## Si(100)-(2×1):H with one H per dimer atom, reaction SnCl4 → SnCl3* + Cl* (opening one of the surface's Si-Si bonds), 1.18 nm² cell
HSE06-D3(BJ)//r2SCAN+rVV10 results
remark: r2SCAN+rVV10 missed its lab check on barriers; other bonds change too
reaction barrier from the adsorbed state: 1.30 eV
apparent barrier (transition state vs. separated reactants): 0.73 eV

## methylated amorphous SiO2 (a model of SiOCH), with 2.8 Si-CH3 and 1.4 OH per nm², carrying the product of O-H* + Ru(dmbd)(CO)3 → O-Ru(CO)3(dmbd·H)*, reaction Ru(CO)3(dmbd·H)* + H2 → RuH(CO)3(dmbd·H)* + H* (with that H on an atom that held the fragment), 1.45 nm² cell
ωB97M-V//r2SCAN+rVV10 results
remark: not checked against measurements; one patch of a glass that a learned potential made; the slab may have a lower form
reaction barrier from the adsorbed state: 1.32 eV
apparent barrier (transition state vs. separated reactants): 1.25 eV
reaction energy to the adsorbed products, relative to the separated reactants: 0.35 eV

## otherwise H-covered Si(001) with a (2×1) reconstruction, reaction SiCl3* + H* → SiCl2* + HCl(g) (elimination from an adsorbed fragment; the group's Cl leaves with the other site's H, and its Si atom bonds to that site) at neighbouring atoms of two dimers in one row (Ge-SiCl3 and Ge-H), 2.36 nm² cell
HSE06-D3(BJ)//r2SCAN+rVV10 with a CCSD(T) cluster correction results
remark: not checked against measurements
E_a: 3.26 eV
E_a,rev (from adsorbed products): 1.50 eV

## β-Si3N4(0001) with OH and NH coverages of 6.0 and 6.0 nm⁻², etch step (*N)2(*NH)SiF + HF(g) + H2O(g) → (*N)2SiF2···*NH2 + H2O(g) (HF adding across the Si-N back bond (to *NH), with H2O as the proton's relay), 1.50 nm² cell
HSE06-D3(BJ)//r2SCAN+rVV10 results
remark: r2SCAN+rVV10 missed its lab check on barriers; a higher saddle may lie on the way; a lower path may exist; the surface is metastable, as it has a lower form
activation energy E_a with respect to the adsorbed reactant state: 1.82 eV
E(TS) − E(separated reactants): 0.71 eV
E_a,rev (from adsorbed products): 0.78 eV

## Si(001)-2×1 surface with a single subsurface P atom beneath the reactive site, otherwise clean, reaction H* + H* → H2(g) (recombinative desorption) at neighbouring atoms of two dimers in one row (Si-H and Si-H), 2.36 nm² cell
RPBE//r2SCAN+rVV10 results
remark: r2SCAN+rVV10 missed its lab check on barriers; a bare dimer is flat rather than buckled in some state; its electronic state is in doubt
E_a: 2.40 eV
E_a,rev (from adsorbed products): 0.18 eV

## m-HfO2(-111) (clean), reaction SiMe3(NMe2) → SiMe3* + NMe2* (dissociative adsorption), 1.31 nm² cell
r2SCAN+rVV10 results
remark: this method missed its lab check on barriers
energy barrier measured from the adsorbed state: 0.44 eV
apparent activation energy (TS relative to the separated reactants): -0.97 eV
reverse activation barrier E_a(rev): 0.52 eV
overall kinetic barrier (largest cumulative energy climb between any state and a later one): 0.44 eV

## H-terminated Si0.75Ge0.25(001)-(2×1) apart from the reaction site, pseudomorphically strained to Si (−1.0%), reaction Cl* + H* → HCl(g) (recombinative desorption) at the two atoms of one dimer (Si-Cl and Ge-H), 2.36 nm² cell
ωB97M-V//r2SCAN+rVV10 results
remark: r2SCAN+rVV10 missed its lab check on barriers; no saddle was found; one random arrangement of the alloy
E_a: 2.77 eV

## AlN (000-1) face covered with adsorbed hydrogen, reaction H(g) + H* → H2(g) (abstraction by a radical) at a surface N atom, H on three top atoms in four, 1.00 nm² cell
HSE06-D3(BJ)//r2SCAN+rVV10 results
remark: r2SCAN+rVV10 missed its lab check on barriers
energy barrier measured from the adsorbed state: 0.43 eV
apparent activation energy (TS relative to the separated reactants): 0.42 eV
E_a,rev (from adsorbed products): 0.19 eV
max(E_j − E_i) over all states i and later states j of the reaction path, including the desorbed state: 0.43 eV

## clean Si(001)-(2×1) under +1.5% biaxial strain, reaction Sb (second layer) + Si (top layer) → Sb (top layer) + Si (second layer) (direct exchange between the top two layers; the two bonded atoms swap places directly, with no adatom or vacancy to help), 2.44 nm² cell
rev-vdW-DF2//r2SCAN+rVV10 results
remark: not checked against measurements; a bare dimer is flat rather than buckled in some state; its electronic state is in doubt; on this stretched face a flat dimer may be lower
E_a: 0.88 eV

## (0001) surface of titanium carrying 0.8 Cl per nm² on the terrace, etch step *TiCl + *Cl → TiCl2(g) (the Ti is an adatom, and takes Cl from the terrace), 1.19 nm² cell
r2SCAN+rVV10 results
remark: not checked against measurements; r2SCAN+rVV10's magnetism here may be an artefact; the saddle may be that of another motion
E_a: 0.23 eV
reverse activation barrier relative to the adsorbed products: 0.10 eV

## amorphous Al2O3 with 7.2 OH per nm², reaction O-H* + RuCp2 → O-Ru(C5H5)* + CpH (RuCp2 = bis(cyclopentadienyl)ruthenium), 1.11 nm² cell
optB88-vdW//r2SCAN+rVV10 results
remark: r2SCAN+rVV10 missed its lab check on barriers; one patch of a glass that a learned potential made; the slab has a lower form
reaction barrier from the adsorbed state: 1.99 eV
apparent barrier (transition state vs. separated reactants): 0.97 eV

## Ge(100)-(2×1), with one OH and one H on each dimer, and every OH on the same side of the row, reaction O-H* + SiMe3(NMe2) → O-SiMe3* + HNMe2 (first ligand exchange), 1.28 nm² cell
ωB97M-V//r2SCAN+rVV10 results
remark: r2SCAN+rVV10 missed its lab check on barriers
energy barrier measured from the adsorbed state: 0.70 eV
apparent activation energy (TS relative to the separated reactants): -0.09 eV
E_a,rev (from adsorbed products): 1.20 eV
max(E_j − E_i) over all states i and later states j of the reaction path, including the desorbed state: 0.70 eV